Calculated properties

With r2SCAN, we obtain for TlPdHo (P6̄2m) an absorption cross section per particle volume (C_abs/V) for a small sphere immersed in water, 400 to 700 nm of 15 μm²/μm³ and an absorption cross section per particle volume (C_abs/V) for a small sphere immersed in water, 700 to 1350 nm of 5.8 μm²/μm³.

With r2SCAN, we obtain for Ag₂MgLa (Amm2) an absorption cross section per particle volume (C_abs/V) for a small sphere immersed in water, 400 to 700 nm of 27 μm²/μm³ and an absorption cross section per particle volume (C_abs/V) for a small sphere immersed in water, 700 to 1350 nm of 4.9 μm²/μm³.